DFT results

Within r2SCAN with spin–orbit coupling, La3BiO3 (C2/m) (remark: The undoped crystal's own electrons and holes change the coefficient by 10 μV/K or more up to 10¹⁸ per cm³ at 600 K and up to 10¹⁹ at 900 K, and the second set's often at heavier doping and lower temperature too. Those values hang on the gap, and on giving electrons and holes the same relaxation time. r2SCAN usually makes a gap too narrow) is found to have an intrinsic σ/τ along the most conductive axis at 300 K of 2.1e-05 ×10¹⁸ per Ω m s and a second-largest eigenvalue of the σ/τ tensor at zero doping and 300 K of 4.5e-06 ×10¹⁸ per Ω m s. Within r²SCAN, FeNiAu (Imm2, no. 44) is found to have an electric field gradient Vzz at Au of -10.9 ×10²¹ V/m², an Au quadrupolar asymmetry parameter ηQ of 0.69, a magnitude of the Au quadrupole coupling constant of 144 MHz and a frequency of the uppermost Au NQR line of 77.8 MHz. NaU₂O₂Br₆ (Immm, no. 71) was studied in r2SCAN+rVV10 shifted to the HSE06 gap, where its direct contribution to the absorption coefficient at 589 nm equals 0.40 per μm and its photovoltaic efficiency limit of a 0.5 μm film from direct optical transitions equals 11.4 %. Within r2SCAN with spin–orbit coupling, holes in MgZn4S5 (P3m1) is found to have a maximum S²σ/τ at 300 K for abs(S) ≥ 100 μV/K of 4.1 ×10¹⁰ W/(m K² s).